DFT results

NaCl-type ScSb by HSE06 -> D(E) averaged from about 0.2 eV below to about 0.2 eV above EF 0.118 states/eV per atom
HfPd7 (Fm-3m, no. 225), under 3 GPa pressure by r2SCAN -> D(E) averaged from about 0.2 eV below to about 0.2 eV above EF 0.795 states/eV per atom, Voigt–Reuss–Hill shear modulus 68.25 GPa, polycrystalline Young's modulus (Hill) 184.4 GPa, elastic constant C11 253.8 GPa, elastic constant C12 181.6 GPa, elastic constant C44 104.3 GPa
AgSn (Cmcm, no. 63) by rSCAN -> D(E) averaged from about 0.2 eV below to about 0.2 eV above EF 0.356 states/eV per atom, mean Fermi velocity ⟨vF⟩ 10.70 10⁵ m/s
Ba2ScN4 (I4/mmm, no. 139), fixed Ba2ScO4 cell by PBEsol -> D(E) averaged from about 0.2 eV below to about 0.2 eV above EF 0.938 states/eV per atom